trigonal Hg2SSe (space group P3m1, No. 156)
functional: r2SCAN+rVV10
cell volume per atom: 27.5 Å^3/atom

orthorhombic Zn2Cd3Mg3O8 (space group Pmm2, No. 25), (001) plane strained biaxially by +3%
functional: HSE06@PBE
calculated energy band gap: 2.24 eV